DFT-r2SCAN predicts that one excess H2O in molecular or dissociated (2 OH) form in a-InGaZnO (In/Ga/Zn = 2/1/3) (mean over sites beside voids, Fermi level at the conduction band minimum, against water vapour) (remark: a learned potential made the glass; not checked against measurements, and a related check on crystals missed; without dispersion) has a formation energy (charge 0, as two hydroxyls) of -1.21 eV and a formation energy (charge 0, as a whole molecule) of -0.48 eV. harmonic transition-state theory on RPBE//rev-vdW-DF2 gives the dissociation step *Si(CH3)3(OH) → *Si(CH3)3 + *OH on the (110) facet of Mo a log10 kf(200 °C) in s⁻¹ of 0.5, a log10 kf(300 °C) in s⁻¹ of 2.3, a log10 kf(400 °C) in s⁻¹ of 3.5, a log10 of the site-normalized backward rate constant in s⁻¹ at unit coverages, 300 °C of 2.2 and a log10 of the probability of reaction per surface impingement from the gas at 300 °C of -13.6. r2SCAN on HSE06 geometries predicts that F on O's site in alpha-quartz GeO2 (P3121) (charge 0, spin 1/2, about C1 symmetry, nucleus: O with 2 Ge at 1.73 to 1.74 Å, 4.14 Å from the atom with the most spin) (remark: this charge is never the stable one) has an eQV_zz/h at the ¹⁷O nucleus of -6.94 MHz and a N↑ − N↓ in the atom's Voronoi cell of 0.008 electrons. ωB97X-D3(BJ) predicts that gaseous BH(NH2)2⁺ (doublet, cation of: diaminoborane) has a net Hirshfeld charge on the B atom of 0.27 e, a Hirshfeld charge q of the H atom bonded only to the central B of -0.01 e, a sum of Hirshfeld atomic charges within each amido ligand of 0.37 e, a Hirshfeld spin on B of -0.03, a Hirshfeld spin on the terminal H bound directly to the central B of 0.00 and an integrated Hirshfeld spin density on each amido ligand of 0.52. DD-PBE0 on HSE06 geometries gives a N vacancy defect in beta-Si3N4 (charge +2, spin 1/2, on the N site with 3 Si at a mean 1.73 Å, about Cs symmetry, nucleus: Si with 3 N at 1.68 Å, 3.5 Å from the atom with the most spin) (remark: this charge is never the stable one; the isotropic part lacks core polarization) a Fermi-contact hyperfine coupling a for silicon-29 of -75.7 MHz and an anisotropic HF interaction constant b for ²⁹Si (defined by A∥ = a + 2b) of -12.4 MHz. RPBE//r2SCAN+rVV10 predicts that the reaction aniline → NHPh* + H* (dissociative adsorption) on bare Cu(111) (0.88 nm² cell) (remark: r2SCAN+rVV10 missed its lab check on barriers) has an activation energy from the adsorbed state of 1.79 eV, a relative energy of the transition state (zero = separated reactants) of 2.31 eV, a reverse barrier height Eb,rev of 0.68 eV and an effective energy barrier (largest climb from any state to any later state on the path) of 2.31 eV. scalar-relativistic LDA predicts that a neutral Li atom interacting with a neutral Ar atom in vacuum (lowest state found, referenced to the free atoms) (remark: not checked against measurements) has a pair potential V(r) at r = 1.2 Å of 11.24 eV, a pair potential V(r) at r = 1.3 Å of 7.414 eV, a pair potential V(r) at r = 1.4 Å of 4.843 eV, a pair potential V(r) at r = 1.5 Å of 3.138 eV, a pair potential V(r) at r = 1.6 Å of 2.019 eV and a pair potential V(r) at r = 1.8 Å of 0.825 eV. rev-vdW-DF2 predicts that B2 adsorbed on Al/Rh-terminated RhAl(110) has a d(B_ads–Rh_surf), shortest of 1.97 Å, a d(B_ads–Al_surf), shortest of 2.24 Å and an intramolecular B–B bond length of the adsorbed species of 1.60 Å. PBEsol on r2SCAN geometries gives palladium replacing platinum at the intrinsic stacking fault on the (111) plane in Pt (No. 225) (remark: not checked against measurements) a segregation energy at the site closest to the fault plane (negative = bound) of -0.008 eV and a segregation energy at the lowest-energy site near the fault (negative = bound) of -0.012 eV. ωB97M-V//r2SCAN+rVV10 predicts that WF6 on am-SiO2 with a surface OH concentration of 4.1×10¹⁴ cm⁻² (coverage 0.69 per nm², reacted: split into WF5 (on O) and F (on Si), 1 W-F bond opened) (remark: the same calculation in r2SCAN+rVV10 missed its lab check; one small patch, and a learned potential made the glass; the surface is metastable, as it has a lower form; other products may be lower) has a reactive adsorption energy E_ads vs. gas-phase adsorbate (more negative = stronger binding) of -1.57 eV. r2SCAN+rVV10 gives wurtzite GaN with B on 8.33% of the cation sites ((0001) film at +2% biaxial strain, one quasi-random Ga44B4N48 cell, uniform polarization reversal through the layered hexagonal structure) (remark: this method missed its lab check; real films switch at far lower fields) an intrinsic Ec from the steepest slope of the path (forward) of 36.6 MV/cm and an intrinsic coercive field from the maximum slope of the switching path, backward of 36.8 MV/cm. PBEsol (partly with r2SCAN force constants) + T-matrix and Boltzmann transport gives W on Ga's site in zinc-blende GaP (F-43m) (charge +1, 2 unpaired electrons, no free-carrier scattering, 1e20 defects/cm³) (remark: the same calculation in r2SCAN missed its lab check on dopants that give free carriers; leaves out scattering by the defect's spin or reorientation; from a small supercell, whose images affect the defect strongly) a lattice thermal conductivity κL at room temperature in the mass-only approximation for defect scattering of 35.7 W/mK. DFT-r2SCAN predicts that K migration by the interstitial mechanism in C (Fd-3m) (path: the lowest for long-range travel, charge +1) has an activation energy for migration of 2.39 eV. CCSD(T)//ωB97X-D3(BJ) gives the gas-phase dissociation MeCHO → HCO + CH3 (parent molecule: acetaldehyde) (remark: not checked against measurements) a bond dissociation energy (BDE) at 0 K of 3.55 eV. r2SCAN+rVV10 predicts that atomic F on the H-terminated Si(111) surface, with every outermost Si atom capped by one H (surface concentration 0.87E14 cm-2) (remark: a bond of the surface opens) has a sum of the net atomic Bader charges over the adsorbate of -0.89 e, an E_vac(after adsorption) − E_vac(before adsorption) of 0.21 eV and a modulus of the adsorbate's Hirshfeld-projected spin magnetic moment of 0.02 μB. HSE06 at r2SCAN's lattice predicts that the Cl-Si pair (Cl_C–Si_C) in 4H-SiC (4H polytype, charge +3, C1 symmetry, local vibrational mode: the highest of 2, in a phonon gap) (remark: its lab check passed, but had no case like this) has a mode frequency (harmonic) of 698 cm^-1. binary-encounter-Bethe (BEB) theory on Hartree-Fock orbitals with an ωB97M-V threshold gives gaseous P(SH)2 (name: bis(sulfanyl)phosphorus) (remark: not checked against measurements) a total electron-impact ionization cross section at 8 eV of 0.0938 Å², a total electron-impact ionization cross section at 10 eV of 0.454 Å², a total electron-impact ionization cross section at 12 eV of 1.20 Å², a total electron-impact ionization cross section at 15 eV of 2.88 Å², a total electron-impact ionization cross section at 20 eV of 5.73 Å² and a total electron-impact ionization cross section at 30 eV of 9.19 Å². DFT-PBEsol gives the aluminum boride AlB2 (No. 191) (relaxed using the r2SCAN functional) a vF (Fermi-surface average) of 15.1 ×10⁵ m/s. r2SCAN+rVV10 gives the reaction [C4H10O3Si]H* + MoCl5 → [C4H10O3Si]MoCl4* + HCl at a full inhibitor layer of butyltrihydroxysilane (bound by Si(nBu)(OH)3 → SiC4H11O3* + ½ H2; 5.6 per nm²), less one molecule per cell, on bare (100) face of TiN (supercell area of 1.78 nm²) a reacting H–Cl bond distance at the saddle point of 1.56 Å, a reacting Mo–O bond distance at the saddle point of 2.12 Å, a reacting O–H bond distance at the saddle point of 1.18 Å and a reacting Mo–Cl bond distance at the saddle point of 3.35 Å. r2SCAN-D4/SMD//B3LYP-D4 with 12 explicit outer waters gives the protolytic equilibrium [Ge(H2PO4)(OH)3(H2O)] ⇌ H⁺ + [Ge(HPO4)(OH)3]⁻ + H2O in aqueous medium (ligand, in any protonation state: phosphate) (remark: the same calculation in ωB97M-V/SMD missed its lab check; the method's mean absolute error on like measurements is 2.6 log units) a pK_a at 25 °C of 3.7. r2SCAN-D4//ωB97X-D3(BJ) predicts that the gas-phase dissociative electron attachment e⁻ + GaF3(SMe2) → GaF2(SMe2)⁻ (as loosely held pieces) + F (remark: not checked against measurements) has a 0 K thermochemical threshold energy of 3.24 eV. CCSD(T)//ωB97X-D3(BJ) gives In(AsH3)⁺ formation from gas-phase InCl(AsH3) (e⁻ + InCl(AsH3) → In(AsH3)⁺ + Cl + 2e⁻) (remark: not checked against measurements) a 0 K thermochemical threshold energy of 9.70 eV. r2SCAN ΔSCF on r2SCAN+rVV10 geometries predicts that a surface Ni atom (bonded to 4 Si, and to C of the adsorbate; level with the adsorbate-free surface's top heavy atom) beside reacted acetic acid (split into C2H3O (on Ni and Si) and OH (on Si)) on clean (010) face of orthorhombic NiSi (Pnma, shortest axis b) (areal coverage of 0.89 per square nanometer) (remark: its lab check passed, but had no case like this; the thin slab distorts; the surface is metastable, as it has a lower form; other products may be lower) has a nickel 2p3/2 core-electron binding energy shift (ΔCEBE) from the same level in the substrate of -0.78 eV, an initial-state contribution to the substrate-referenced nickel 2p3/2 binding-energy shift of -0.80 eV and a final-state relaxation term in BE(Ni 2p3/2) − BE(substrate Ni 2p3/2) of 0.02 eV. DFT-r2SCAN gives an O atom (neighbours Ga at 1.82 Å (which has 4 O), In at 2.10 Å (5 O), In at 2.13 Å (6 O)) in InGaZnO4 (amorphous, low density, 4.75 g/cm³) (quenched structure 2, no defects) (remark: not checked against measurements; a learned potential made the glass) an initial-state chemical shift of the O 1s binding energy from its mean in the defect-free film of -0.18 eV.